Computed values

compound  symmetry  system  functional  vacuum work function [eV]  experimental value
FeCuSb  P4/nmm  (101) surface, ending in Cu over Fe  r²SCAN  4.1  -
thiospinel CuV₂S₄(311) slab  -  top layer S (out of 3 S), then V  r²SCAN  5.6  -
MAX-phase Ta₂GaC(10-10) slab  -  top layer Ta₂Ga, then Ta₂Ga  r²SCAN  4.2  -
YPdSn(0001) slab  P-62m  top layer Pd₂Sn₃, then Y₃Pd  r²SCAN  4.7  -
Y₃Pd₅(111) slab  Cmcm  top layer Y, then Y and 2 Pd  r²SCAN  3.5  -
ErNiB₄(211) slab  Pbam  top layer ErNiB₄, then ErNiB₄  r²SCAN  4.0  -
Zr21S8  I4/m  (001) surface, ending in Zr21S8 over Zr21S8  r²SCAN  3.1  -
Ba₁₂Ga₃O₄(100) slab  Im-3  top layer Ga (out of Ba₄Ga₃), then 2 Ba  r²SCAN+rVV10  3.0  -
YAu3  Pmmn  (010) surface, ending in half a plane of YAu over Au  r²SCAN  3.4  -
Fe4AgAl5  P4/mmm  (101) surface, ending in Fe over Al  r²SCAN  4.0  -
Sc₆Rh₇Al₁₆(110) slab  Fm-3m  top layer Sc₂Rh₃Al₈, then 2 Al  r²SCAN  4.5  -
MgVRhIr  P4mm  (001) surface, ending in half a plane of Mg over Ir  r²SCAN  3.3  -
NiMn2O6  P-31m  (0001) surface, ending in 3 O over 2 Mn  r²SCAN  8.2  -
YCu₂(001) slab  Imma  top layer 2 Cu, then Y  r²SCAN  4.0  -
Sc3Ir4Zn  P4/mmm  (001) surface, ending in Zn over Ir  r²SCAN  3.9  -
MgMo₂Si₂(110) slab  P4/mbm  top layer a half layer of Mg, then Mo  r²SCAN  3.9  -
Ta5S8  P63/mmc  (10-11) surface, ending in 2 S over Ta, 2 S, 2 S and 4 Ta  r²SCAN  4.9  -
RuO₂(100) slab  P4₂/mnm  top layer O, then Ru  r²SCAN  5.9  RuO2 (P42/mnm): work function 4.9 eV
Ta₂CSe₂(0001) slab  P-3m1  top layer Se, then Ta  r²SCAN+rVV10  5.1  -
211 MAX phase Ta₂AlC(10-10) slab  -  top layer a half layer of C, then Ta₂Al  r²SCAN  4.7  -
Nb₅Ga₃(101) slab  I4/mcm  top layer Nb, then Ga  r²SCAN  4.0  -
Y2Cr2Si2C  C2/m  (001) surface, ending in Si over Y  r²SCAN  3.5  -
LaYMn₄Ge₄(001) slab  P4/mmm  top layer La, then Ge  r²SCAN  2.5  -
AlB2-type ScB₂(10-11) slab  P6/mmm  top layer B, then Sc  r²SCAN  3.7  ScB2 (P6/mmm): work function 2.9 eV (Richardson constant 4.6 A/cm2K2)